Computed values

amorphous SiO2 with 4.1 Si-CH3 per nm², band of the antisymmetric deformation of CH3 bonded to Si (12 modes per cell), 1.5 nm² cell / r2SCAN+rVV10 (remark: such values missed their lab check in r2SCAN+rVV10; one small patch, and a learned potential made the glass) / intensity-weighted mean harmonic frequency 1457 1/cm / harmonic band position after H → D exchange 1052 1/cm
hydroxylated monoclinic HfO2(001), with 7.6 bridging OH per nm², band of the antisymmetric C-H stretch of CH3 bonded to Si (6 modes per cell) at the reacting site after the step O-H* + SiMe3(NMe2) → O-SiMe3* + HNMe2, 1.1 nm² cell / DFT (PBEsol) (remark: such values missed their lab check in r2SCAN+rVV10; the product may have lower forms) / intensity-weighted mean harmonic frequency 3031 1/cm
dimerized Si(100) slab (2×1 reconstruction, one terminal H per dimer atom), band of the C-C stretch of CH bonded to two C and Ru (mixed with the skeletal bend at Ru bonded to five C and three Si; the lower in wavenumber of 2 such; one mode per cell) at the reacting site after the step Si-H* + RuCp2 → Si-Ru(C5H5)* + CpH, 1.2 nm² supercell / rev-vdW-DF2 (remark: the product may have lower forms) / harmonic vibrational wavenumber ν̃ 1096 1/cm
beta-Si3N4, pair made of an interstitial H atom and a vacancy on the N sublattice, charge -2, Cs symmetry, local vibrational mode: the only one, mainly a stretch of Si-H / DFT (r2SCAN) / ω_harm 1885 1/cm / harmonic vibrational frequency of the deuterated defect (H → D) 1353 1/cm / harmonic frequency with one ²⁸Si atom 1.54 Å from the defect's H replaced by ³⁰Si 1884 1/cm
alpha-Al2O3 (R-3c), pair made of an interstitial H atom and Al-site Ga, charge +1, C1 symmetry, local vibrational mode: the 3rd highest of 3, a bend or wag of H across its bond to O / RPBE at r2SCAN's lattice (remark: may lie within the host's longitudinal optical band) / ω_harm 910 1/cm